Computed values

Al₃Sc (Pm3̄m), Nb replacing Al at the coherent twin interface with (111) twin plane, reflection twin by r2SCAN (VASP) (remark: not checked against measurements; the reference site may not be converged) → E_seg at the site nearest the fault plane, negative for binding -0.016 eV, segregation energy at the lowest-energy site near the fault (negative = bound) -0.071 eV, change in the fault energy per 1% of sites (of the Al sites, estimated for a dilute random solution) -4.7 mJ/m²
a-Al₂O₃ (7.2 OH/nm²), reaction MoCl5 → MoCl4* + Cl* at a full inhibitor layer of methanesulfonic acid (bound by MeSO3H + OH* → CH3SO3* + H2O; 3.6 per nm²), less one molecule per cell,, 1.11 nm² surface unit cell by HSE06-D3(BJ)//r2SCAN+rVV10 (remark: not checked against measurements; an unconfirmed saddle; one patch of a glass that a learned potential made; the slab has a lower form) → apparent activation energy relative to the separated reactants -0.85 eV, activation energy E_a referenced to the adsorbed state 0.29 eV, change in transition-state energy on inhibition, inhibited minus uninhibited, most favourable site on each surface 1.11 eV
the reaction Ta(NH2)(HI)I* → Ta(NH2)I* + HI* on N-terminated ε-TaN(10-11) by harmonic transition-state theory on RPBE//rev-vdW-DF2 (remark: only an estimate, as no saddle converged) → base-10 logarithm of the forward reaction rate constant in s⁻¹ at 200 °C 9.4, base-10 logarithm of the forward reaction rate constant in s⁻¹ at 300 °C 10.0, base-10 logarithm of the forward reaction rate constant in s⁻¹ at 400 °C 10.4, base-10 logarithm of the per-site reverse rate constant in s⁻¹ at 300 °C and unit coverages 5.6
zinc blende AlN with Li on 16.7% of the cation sites and V on 16.7% of the cation sites, stress-free, one quasi-random Al32Li8V8N48 cell by r2SCAN+rVV10 (remark: an electronic state is unsure) → volume per cation 21.32 Å³
amorphous phase of In-Ga-Zn-O with 3:2:1 cation stoichiometry, O atom (bonded to 3 In and 1 Ga; 3.27 Å from the defect) at interstitial H (charge -1; as H on metal; nearest metals Ga at 1.6 Å, In at 2.5 Å, In at 2.7 Å, Ga at 3.2 Å and Ga at 3.3 Å) by r2SCAN (remark: not checked against measurements; a learned potential made the glass; usually not the lowest form at this charge; includes a lasting rearrangement of the glass; without the cell's charged background, about 0.2 eV higher per unit of positive charge; with the core hole its sign may differ) → initial-state ΔBE(O 1s) vs. the O mean in the defect-free film 0.50 eV, O 1s binding energy shift in the initial-state approximation, relative to the same atom without the defect 0.19 eV
the gas-phase dissociation P2H4 → PH2PH + H, parent molecule: diphosphane by B2GP-PLYP-D3(BJ)//ωB97X-D3(BJ) (remark: not checked against measurements) → energy required to break the bond at T = 0 K 3.23 eV
Cu adatom on Ag(111) by RPBE (remark: the same calculation in r2SCAN+rVV10 missed its lab check on barriers) → hopping barrier along the easiest diffusion direction 0.072 eV
a shorted capacitor of wurtzite Al0.67Sc0.33N (0001) between Ti-ended TiN(111) electrodes, 10 cation planes thick, ordered alloy with zigzag chains of the rarer cation, rock-salt TiN strained to fit the film, abrupt single-domain model, planes counted from the interface that the polarization points away from by r2SCAN+rVV10 (remark: not checked against measurements; the electrode is strained by up to 5.6%) → Fermi-level density of states of cation layer 1 0.057 per eV per cation, Fermi-level density of states of cation layer 2 0.0074 per eV per cation, Fermi-level density of states of cation layer 3 0.00077 per eV per cation, Fermi-level density of states of cation layer 4 8.2e-05 per eV per cation, Fermi-level density of states of cation layer 5 1.8e-05 per eV per cation, Fermi-level density of states of cation layer 6 2.6e-05 per eV per cation
low-density a-InGaZnO₄ model with ρ = 5.24 g·cm⁻³, O atom (bonded to 2 In, 1 Ga and 1 Zn; 3.71 Å from the defect) at an O vacancy (charge 0; the missing O was bonded to 2 In and 2 Zn; nearest metals In at 1.5 Å, Zn at 2.3 Å, In at 2.3 Å, Zn at 3.3 Å and Ga at 3.4 Å) by r2SCAN (remark: not checked against measurements; a learned potential made the glass; with the core hole its sign may differ) → initial-state ΔBE(O 1s) vs. the O mean in the defect-free film 0.21 eV, O 1s binding energy shift in the initial-state approximation, relative to the same atom without the defect -0.30 eV
rutile TiO2 with 1 Al for Ti and 1 F for O in 16 formula units, lowest arrangement found, stress-free, space group Cm, the ideal rutile cell's axes a ≤ b by LDA (remark: the same calculation in r2SCAN+rVV10 missed its lab check; the cell is polar, so this may be a frozen ferroelectric's response; undoped rutile TiO2 comes out much too soft) → frequency of the soft mode polarized along a 127 1/cm, soft-mode frequency along the b axis 127 1/cm, soft TO mode frequency for E ∥ c 85 1/cm, soft-mode share of the a-axis lattice permittivity 0.20, soft-mode fraction of the ionic dielectric constant along b 0.20, fractional soft-mode contribution to ε_ion along c 0.34
4-layer stack of GaS in AbbA BccB CaaC AbbA stacking, site order: bottom to top, uppercase = anion by HSE06 on r2SCAN+rVV10 geometries (remark: not checked against measurements) → contribution of layer 1 from the bottom to the conduction band minimum 14 %, contribution of layer 2 from the bottom to the conduction band minimum 38 %, contribution of layer 3 from the bottom to the conduction band minimum 36 %, contribution of layer 4 from the bottom to the conduction band minimum 13 %
delta-HfN, relaxed using the r2SCAN functional by r2SCAN + spin-orbit coupling + Boltzmann transport with a constant mean free path (remark: not checked against measurements) → orbital contribution to the transverse MR ratio (3-axis avg., B·λ = 100 T·nm) 0.36 %, orbital contribution to the transverse MR ratio (3-axis avg., B·λ = 1000 T·nm) 7.8 %, orbital magnetoresistance with field parallel to current (average of three axes, B times mean free path = 100 T nm) 0.13 %, orbital magnetoresistance with field parallel to current (average of three axes, B times mean free path = 1000 T nm) 1.7 %
H₂SO₄-assisted hydrolysis of the Si–O bond in the SiO₂ cluster model Si(OH)₂F-OSiH₃ in aqueous solution, with 3 extra waters treated explicitly, 1 mol L⁻¹ preassembled etchant, via an associative path other than the lowest path identified by ωB97M-V/SMD//B3LYP-D4 (remark: this method missed its lab check) → Δ‡G at 25 °C (greatest increase from the reactants or any preceding local minimum) 65.6 kJ/mol
rutile TiO2 (P42/mnm), Na on Ti's site by HSE06 → nearest-neighbour distance d_NN of Na (neighbour: O), charge +1 2.11 Å, sodium displacement from the lattice site in the +1 charge state 0.10 Å, nearest-neighbour distance d_NN of Na (neighbour: O), charge -3 2.15 Å, sodium displacement from the lattice site in the -3 charge state 0.01 Å
CH3C(NH)NH2 adsorbed on Al/Co-terminated CoAl(110) by rev-vdW-DF2 (remark: this method missed its lab check) → chemisorption or physisorption energy (negative if bound) -1.79 eV, energy of formation from CH₄(g), NH₃(g) and H₂(g) 1.01 eV
single Ir adatom at a densely packed step edge of Mo(110) by PBEsol (remark: the same calculation in r2SCAN+rVV10 missed its lab check on barriers) → E_a for hopping on the upper terrace 0.862 eV, E_d for hopping along the lower side of the step edge 0.672 eV, step-descent barrier by hopping, from the upper step edge 1.241 eV, Ehrlich-Schwoebel (ES) barrier, hopping mechanism, as descent saddle minus terrace saddle 0.628 eV, push-out barrier for step descent, from the upper edge 0.850 eV, step-edge (Ehrlich–Schwoebel) barrier for interlayer exchange, descent saddle minus terrace saddle 0.236 eV
isolated neutral F–Al diatomic system, lowest-energy electronic solution found, classical scattering integral over the repulsive part of the pair potential, energy as E_CM by scalar-relativistic r2SCAN (remark: not checked against measurements) → MTCS at 100 eV 2.11 Å², MTCS at 300 eV 1.10 Å², MTCS at 1000 eV 0.454 Å², MTCS at 3000 eV 0.180 Å²
Ru (P63/mmc), free-standing 1.71 nm thick (0001) film, 8 atomic layers, with 7.9 N atoms/nm² adsorbed in an ordered layer on the top face by RPBE on rescaled r2SCAN geometries (remark: not checked against measurements) → E_ads per N atom (vs. ½ N₂, negative = exothermic, ZPE excluded) -0.29 eV
a 5-layer stack of BN in Ab Ca Bc Ca Ab stacking, sites lettered from the bottom, anions in capitals by HSE06 on r2SCAN+rVV10 geometries (remark: not checked against measurements) → valence band maximum with respect to the top-side vacuum level, at 0.98 of the Γ→K distance -6.442 eV, share of the VBM partial charge density in layer 1 from the bottom 0.00 %, share of the VBM partial charge density in layer 2 from the bottom 4 %, share of the VBM partial charge density in layer 3 from the bottom 93 %, share of the VBM partial charge density in layer 4 from the bottom 4 %, share of the VBM partial charge density in layer 5 from the bottom 0.00 %
aqueous cleavage of the Zn-O bond of Zn(OH)(H2O)2-OZn(OH)(H2O)2 (a cluster model of an oxide of In, Ga, Zn or Sn, such as IGZO or ITO) by Cl⁻, plus 3 explicit H2O, etchant conc. 1 M, route beginning with attachment of the incoming group to the metal by LC-ωPBE-D3(BJ)/SMD//B3LYP-D4 (remark: this method missed its lab check; the change with temperature is unreliable; the metal has fewer neighbors than in many solids, so may react far more easily than its film; the metal may hold too few waters; ωB97M-V's barriers on metals are below measured ones; forms with a further bridge, which can be much lower, were left out) → lg(k/s⁻¹) per bond from Eyring theory at 80 °C and c(etchant) = 1 mol/L 6.4
N at the Ru(0001)/Si-terminated 3C-SiC(111) coincidence interface, 0.76 nm² of interface per solute atom, surface cell ratio 4:3, relative rotation 30°, residual SiC strain 1.4% / 1.4% by r2SCAN (remark: not checked against measurements; an idealized interface, with no sites tried inside the SiC; includes a transfer of charge that parted faces wouldn't have) → fracture-surface segregation energy of an interstitial solute relative to bulk Ru, solute on the SiC side (negative if bound) -2.94 eV
interfacial O in the Ir(111)/Al₂O₃(0001) coincidence interface (alpha polymorph of Al₂O₃, Al-terminated), 0.77 nm² of interface per solute atom, surface cell ratio 3:1, relative rotation 30°, residual Al₂O₃ strain -1.1% / -1.1% by r2SCAN (remark: not checked against measurements; an idealized interface, with no sites tried inside the Al2O3; the cell's two interfaces act on each other across the thin layer) → ΔE_seg (free surface) for a solute moving from a bulk Ir substitutional site onto the Al₂O₃ fracture surface, negative if bound -0.99 eV
amorphous phase of In-Ga-Zn-O with 2:3:1 cation stoichiometry, O atom (bonded to 1 In and 2 Ga at 1.83 to 2.15 Å), pristine, quenched model 1 by HSE06 on r2SCAN geometries (remark: such values missed their lab check; a learned potential made the glass) → ¹⁷O C_Q 5.61 MHz
amorphous Si3N4, reaction Si-N + H2S → Si-SH + H-N of one molecule with one Si-N bond, at one 1.82 Å bond picked for a low transition state, with the attacked Si bonded to 4 N, and the leaving N to 3 Si at angles of 90° and 134° to the bond, at the transition state by r2SCAN+rVV10 (remark: a learned potential made the glass; other bonds change too; the highest of 2 saddles) → Bader charge on Si at the site of attack 3.00 e, net atomic charge of the leaving N from Bader analysis -2.12 e, Bader charge of the molecule-derived S -0.37 e, Bader charge on the transferred H atom 0.18 e
Al₈Mo₃ (C2/m), Cl substituting for Mo in an off-center position, Wyckoff position 4i of Mo, β = 101° setting by RPBE + defect scattering theory (remark: not checked against measurements; only the initial slope, as a whole at.% may add far less; may not be converged with the cell's size) → orientationally averaged specific residual resistivity (dilute limit) 11000 μΩ cm per at.%
isolated neutral He–Cu diatomic system, lowest state found, referenced to the free atoms by scalar-relativistic LDA (remark: not checked against measurements) → interaction energy at a separation of 2 Å 0.098 eV, interaction energy at a separation of 2.2 Å 0.053 eV, interaction energy at a separation of 2.4 Å 0.023 eV, interaction energy at a separation of 2.6 Å 0.004 eV, interaction energy at a separation of 2.8 Å -0.006 eV
pre-abstraction complex for AlF₃ + CH₃ → AlF₂ + CH₃F (gas phase), 2S+1 = 2 by PBE0-D3(BJ)//ωB97X-D3(BJ) (remark: not checked against measurements) → enthalpy relative to the separated reactants at 298 K -48.6 kJ/mol
N substituting for O at the 180° domain wall on (010) in ferroelectric orthorhombic (Pca2_1) HfO₂, with the tetragonal pattern kept and the polar layers in register, at -1% biaxial strain across the polar axis, charge -1, defect at (0.25, 0.75, 0.25) of the non-polar parent's cell, 3-fold O site, one defect per 53 Å² of wall by r2SCAN on r2SCAN+rVV10 geometries (remark: not checked against measurements; uncorrected for its images' field, which can attract the wall) → magnitude of ΔE between the domains on either side of the wall 0.001 eV
amorphous In-Ga-Zn oxide (In:Ga:Zn = 10:1:1), O atom (bonded to 3 In and 1 Zn; 3.53 Å from the defect) at interstitial H (charge -1; as H on metal; nearest metals In at 1.9 Å, In at 2.2 Å, In at 2.6 Å, In at 3.2 Å and In at 3.3 Å) by r2SCAN (remark: not checked against measurements; a learned potential made the glass; usually not the lowest form at this charge; without the cell's charged background, about 0.2 eV higher per unit of positive charge; with the core hole its sign may differ) → initial-state ΔBE(O 1s) vs. the O mean in the defect-free film 0.50 eV, O 1s binding energy shift in the initial-state approximation, relative to the same atom without the defect 0.01 eV
CHCHCHCHCH* on W(110) by rev-vdW-DF2 → minimum bond length from adsorbed-species carbon to surface tungsten 2.15 Å, minimum bond length from adsorbed-species hydrogen to surface tungsten 2.04 Å, longest C-C bond length in the adsorbate 1.47 Å, r(C–H) within the adsorbate 1.15 Å
hexagonal La₂O₃ (P3̄m1), vanadium-for-La substitution, most stable configuration of each charge state by DD-r2SCAN (remark: not checked against measurements) → E(1+/2+) - E_VBM 2.74 eV, pressure coefficient of the (+2/+1) charge transition level with respect to the valence band edge -37 meV/GPa, shift per unit pressure of the (+2/+1) trap depth measured from the conduction band edge, E_C − E_T 40 meV/GPa
isolated neutral Na–Re diatomic system, lowest state found, referenced to the free atoms by scalar-relativistic PBE0 (remark: not checked against measurements; lacks spin-orbit coupling, which matters here) → interaction energy at a separation of 0.9 Å 148.5 eV, interaction energy at a separation of 1 Å 96.57 eV, interaction energy at a separation of 1.1 Å 63.24 eV, interaction energy at a separation of 1.2 Å 41.98 eV, interaction energy at a separation of 1.3 Å 28.21 eV, interaction energy at a separation of 1.4 Å 18.93 eV